compound; space group; case; theory; calculated VBM–CBM gap [eV]
Ti2IrNiSi2(100) surface; Pmn21; 7.4 Å thick layer; DFT (LDA); 0.00